Formula	Case	Theory	Remark	Quadrupole coupling C_Q of ¹⁷O [MHz]
amorphous InGaZnO4 of low density (5.24 g/cm³)	O atom (bonded to 1 In and 2 Ga; 2.94 Å from the defect) at an O vacancy holding one H (charge +1; as H on metal; the missing O was bonded to 2 Ga and 1 Zn; nearest metals Ga at 1.7 Å, Ga at 1.8 Å, Zn at 3.4 Å, Ga at 3.9 Å and In at 3.9 Å)	HSE06 on r2SCAN geometries	such values missed their lab check; a learned potential made the glass	5.11